Relaxed structures from a DFT study of Si on Y's site next to interstitial H in Y2O3 (Ia-3)

They can include metastable forms, forms that only their symmetry keeps from distorting, and reference structures, such as a clean host or a free molecule. Many lattices were held, and may come from another functional. Learned potentials proposed many of the starting structures, and made any amorphous part.

A supercell with the defect (1 H, 48 O, 1 Si and 31 Y atoms, charge +2), relaxed in r2SCAN:
81
Lattice="0 10.6089 0 0 0 -10.6089 -10.6089 0 0" pbc="T T T"
Y -2.643 2.299 -10.596
Y -10.603 5.305 -10.606
Y -8.012 8.272 -10.603
O -6.829 1.381 -9.58
O -3.806 3.924 -9.568
O -1.511 9.236 -9.565
O -9.098 6.657 -9.532
O -9.534 3.762 -9.264
O -6.34 9.121 -9.289
O -1.032 1.472 -9.23
O -4.247 6.801 -9.24
O -3.949 1.026 -9.128
O -6.684 4.249 -9.145
O -1.364 6.349 -9.127
O -9.231 9.583 -9.083
Y -5.288 2.658 -8.3
Y -10.6 7.952 -8.303
Y -8.286 5.302 -7.955
Y -2.974 5.302 -7.963
Y -7.611 10.601 -7.969
Y -2.307 10.606 -7.954
Y -10.597 2.641 -7.628
Y -5.292 7.954 -7.643
O -9.207 1.025 -6.792
O -1.363 4.249 -6.783
O -6.684 6.362 -6.773
O -3.943 9.571 -6.784
O -4.251 3.803 -6.689
O -1.019 9.118 -6.666
O -6.32 1.491 -6.647
O -9.535 6.847 -6.648
O -9.107 3.94 -6.353
O -3.802 6.683 -6.362
O -1.468 1.35 -6.305
O -6.825 9.23 -6.349
Y -7.924 2.349 -5.371
Y -2.677 2.98 -5.31
Y -5.274 5.297 -5.309
Y -0.005 5.365 -5.31
Y -7.885 7.61 -5.297
Y -2.64 8.284 -5.295
Y -10.605 10.59 -5.319
Y -5.307 10.556 -5.314
H -10.499 2.596 -4.577
O -3.902 1.364 -4.254
O -6.787 3.9 -4.259
O -9.885 1.898 -4.248
O -1.493 6.676 -4.248
O -1.016 3.783 -3.928
O -6.328 6.774 -3.939
O -4.254 9.11 -3.926
O -3.928 4.226 -3.805
O -9.212 6.463 -3.797
O -1.335 9.567 -3.812
O -8.854 9.695 -3.745
O -6.948 0.954 -3.643
Y -5.315 2.666 -2.972
Y -10.605 7.985 -2.89
Si -7.964 0.023 -2.664
Y -3 0 -2.656
Y -7.618 5.313 -2.658
Y -2.311 5.294 -2.651
Y -5.318 7.946 -2.334
Y -0.007 2.636 -2.244
O -6.927 9.714 -1.713
O -8.834 1.046 -1.645
O -1.345 1.023 -1.476
O -9.209 4.187 -1.491
O -3.945 6.365 -1.525
O -4.256 1.499 -1.385
O -6.331 3.847 -1.38
O -1.087 6.744 -1.392
O -6.802 6.721 -1.071
O -9.772 8.842 -1.114
O -3.894 9.24 -1.062
O -1.469 3.898 -1.046
Y -5.317 0.037 -0.003
Y -7.883 3.008 -0.013
Y -5.287 5.329 -0.007
Y -2.659 7.616 -0.015
Y -0.01 10.502 -0.02

A supercell with the defect (1 H, 48 O, 1 Si and 31 Y atoms, charge +2), relaxed in HSE06:
81
Lattice="0 10.6089 0 0 0 -10.6089 -10.6089 0 0" pbc="T T T"
Y -5.317 0.04 -10.608
Y -2.641 2.298 -10.597
Y -10.603 5.305 -10.604
Y -8.018 8.273 -10.603
O -6.825 1.385 -9.575
O -3.809 3.924 -9.567
O -1.513 9.233 -9.562
O -9.1 6.657 -9.529
O -9.533 3.765 -9.261
O -6.345 9.128 -9.286
O -1.035 1.469 -9.23
O -4.245 6.799 -9.241
O -3.947 1.031 -9.13
O -6.682 4.251 -9.146
O -1.366 6.35 -9.129
O -9.233 9.579 -9.085
Y -5.286 2.659 -8.301
Y -10.601 7.951 -8.304
Y -8.29 5.301 -7.956
Y -2.977 5.302 -7.964
Y -7.613 10.601 -7.969
Y -2.305 10.606 -7.957
Y -10.598 2.641 -7.628
Y -5.291 7.953 -7.642
O -9.211 1.026 -6.791
O -1.365 4.249 -6.782
O -6.683 6.36 -6.772
O -3.942 9.567 -6.784
O -4.25 3.804 -6.689
O -9.535 6.842 -6.651
O -1.021 9.123 -6.666
O -6.328 1.488 -6.648
O -9.108 3.94 -6.356
O -3.806 6.682 -6.364
O -6.822 9.225 -6.352
O -1.47 1.353 -6.313
Y -7.927 2.348 -5.372
Y -2.678 2.983 -5.311
Y -5.272 5.294 -5.308
Y -0.005 5.365 -5.312
Y -7.876 7.596 -5.306
Y -2.639 8.284 -5.295
Y -5.304 10.553 -5.32
Y -0.008 10.6 -5.321
H -10.501 2.601 -4.568
O -3.908 1.363 -4.254
O -6.783 3.898 -4.257
O -9.889 1.902 -4.249
O -1.49 6.674 -4.249
O -1.019 3.783 -3.93
O -6.329 6.768 -3.94
O -4.252 9.111 -3.928
O -3.926 4.225 -3.808
O -9.21 6.465 -3.802
O -1.338 9.564 -3.814
O -8.854 9.703 -3.738
O -6.947 0.96 -3.643
Y -5.313 2.669 -2.973
Y -10.605 7.982 -2.888
Si -7.963 0.029 -2.664
Y -3.007 -0.001 -2.656
Y -7.613 5.313 -2.658
Y -2.306 5.293 -2.652
Y -5.316 7.943 -2.334
Y -0.006 2.638 -2.241
O -6.927 9.72 -1.713
O -8.833 1.047 -1.645
O -1.346 1.026 -1.474
O -9.207 4.186 -1.485
O -3.942 6.365 -1.524
O -4.253 1.496 -1.384
O -6.332 3.853 -1.38
O -1.089 6.736 -1.393
O -6.797 6.726 -1.073
O -9.785 8.827 -1.104
O -3.901 9.239 -1.065
O -1.461 3.895 -1.047
Y -7.875 3.02 -0.005
Y -5.284 5.33 -0.008
Y -2.659 7.611 -0.015
Y -0.018 10.49 -0.019

A supercell with the defect (1 H, 48 O, 1 Si and 31 Y atoms, charge +2), relaxed in PBEsol:
81
Lattice="0 10.6089 0 0 0 -10.6089 -10.6089 0 0" pbc="T T T"
Y -2.641 2.293 -10.598
Y -10.603 5.304 -10.605
Y -8.014 8.273 -10.602
O -6.817 1.385 -9.573
O -3.813 3.921 -9.565
O -1.503 9.231 -9.562
O -9.108 6.659 -9.53
O -9.53 3.774 -9.256
O -6.342 9.129 -9.286
O -1.036 1.467 -9.227
O -4.243 6.794 -9.239
O -3.946 1.028 -9.134
O -6.683 4.249 -9.148
O -1.368 6.351 -9.133
O -9.229 9.576 -9.088
Y -5.287 2.656 -8.303
Y -10.6 7.951 -8.306
Y -8.294 5.301 -7.957
Y -2.981 5.301 -7.964
Y -7.607 10.601 -7.968
Y -2.301 10.606 -7.956
Y -10.598 2.642 -7.622
Y -5.289 7.953 -7.638
O -9.21 1.027 -6.793
O -1.368 4.249 -6.778
O -6.683 6.36 -6.769
O -3.94 9.567 -6.779
O -4.249 3.807 -6.69
O -9.531 6.835 -6.655
O -1.023 9.127 -6.669
O -6.329 1.486 -6.647
O -9.113 3.94 -6.358
O -3.81 6.683 -6.365
O -6.813 9.223 -6.355
O -1.47 1.354 -6.315
Y -7.934 2.347 -5.37
Y -2.678 2.985 -5.313
Y -5.272 5.293 -5.307
Y -0.003 5.367 -5.314
Y -7.875 7.594 -5.309
Y -2.639 8.289 -5.295
Y -5.304 10.554 -5.319
Y -0.007 10.604 -5.32
H -10.538 2.64 -4.543
O -3.906 1.364 -4.253
O -9.9 1.911 -4.253
O -6.78 3.898 -4.256
O -1.486 6.675 -4.246
O -1.01 3.782 -3.933
O -6.328 6.766 -3.938
O -4.251 9.114 -3.927
O -3.922 4.222 -3.81
O -9.208 6.465 -3.807
O -1.342 9.563 -3.819
O -8.875 9.693 -3.751
O -6.949 0.96 -3.649
Y -5.313 2.667 -2.976
Y -10.603 7.986 -2.898
Si -7.975 0.021 -2.662
Y -7.612 5.312 -2.657
Y -2.3 5.293 -2.652
Y -3.008 10.608 -2.656
Y -5.313 7.941 -2.331
Y 0 2.63 -2.233
O -6.926 9.707 -1.704
O -8.852 1.053 -1.638
O -1.349 1.024 -1.467
O -9.204 4.185 -1.479
O -3.937 6.364 -1.52
O -4.252 1.491 -1.386
O -6.331 3.852 -1.381
O -1.086 6.742 -1.394
O -1.46 3.896 -1.05
O -6.791 6.721 -1.073
O -9.77 8.84 -1.116
O -3.897 9.236 -1.066
Y -5.314 0.038 0
Y -7.875 3.022 -0.001
Y -5.282 5.327 -0.008
Y -2.657 7.608 -0.015
Y -0.015 10.491 -0.018

A supercell with the defect (1 H, 48 O, 1 Si and 31 Y atoms, charge +2), relaxed in RPBE:
81
Lattice="0 10.6089 0 0 0 -10.6089 -10.6089 0 0" pbc="T T T"
Y -2.642 2.299 -10.596
Y -10.603 5.304 -10.605
Y -8.009 8.27 -10.602
O -6.835 1.374 -9.585
O -3.802 3.926 -9.573
O -1.513 9.241 -9.572
O -9.093 6.654 -9.534
O -9.54 3.753 -9.269
O -6.333 9.114 -9.291
O -1.026 1.48 -9.234
O -4.252 6.806 -9.242
O -3.951 1.021 -9.122
O -6.686 4.249 -9.138
O -1.362 6.344 -9.119
O -9.232 9.587 -9.077
Y -5.289 2.658 -8.301
Y -10.6 7.952 -8.304
Y -8.285 5.302 -7.954
Y -2.975 5.301 -7.963
Y -7.61 10.601 -7.97
Y -2.306 10.607 -7.957
Y -10.597 2.641 -7.629
Y -5.294 7.954 -7.642
O -9.209 1.021 -6.803
O -1.362 4.254 -6.79
O -6.685 6.361 -6.778
O -3.946 9.576 -6.792
O -4.257 3.797 -6.687
O -1.016 9.111 -6.666
O -6.316 1.499 -6.645
O -9.541 6.859 -6.643
O -9.1 3.946 -6.35
O -3.798 6.681 -6.358
O -1.476 1.345 -6.304
O -6.833 9.235 -6.344
Y -7.922 2.351 -5.373
Y -2.677 2.979 -5.311
Y -5.276 5.298 -5.308
Y -0.006 5.368 -5.311
Y -7.888 7.616 -5.293
Y -2.64 8.284 -5.296
Y -10.603 10.585 -5.325
Y -5.305 10.556 -5.315
H -10.506 2.603 -4.573
O -3.891 1.361 -4.259
O -6.793 3.906 -4.262
O -1.501 6.674 -4.252
O -9.886 1.897 -4.247
O -1.016 3.782 -3.928
O -6.326 6.783 -3.941
O -4.256 9.103 -3.929
O -3.931 4.23 -3.798
O -9.216 6.46 -3.79
O -1.332 9.573 -3.808
O -8.847 9.684 -3.76
O -6.936 0.961 -3.644
Y -5.314 2.666 -2.972
Y -10.605 7.987 -2.891
Si -7.961 0.02 -2.662
Y -2.997 0 -2.657
Y -7.621 5.312 -2.658
Y -2.312 5.295 -2.651
Y -5.316 7.944 -2.333
Y -0.009 2.638 -2.241
O -6.911 9.705 -1.71
O -8.83 1.051 -1.627
O -1.342 1.019 -1.482
O -9.212 4.191 -1.497
O -3.947 6.358 -1.53
O -4.257 1.503 -1.383
O -6.33 3.836 -1.377
O -1.085 6.753 -1.39
O -6.806 6.715 -1.067
O -9.767 8.843 -1.116
O -3.883 9.241 -1.059
O -1.475 3.902 -1.041
Y -5.314 0.035 -0.002
Y -7.887 3.001 -0.014
Y -5.289 5.326 -0.006
Y -2.66 7.617 -0.014
Y -0.003 10.505 -0.022
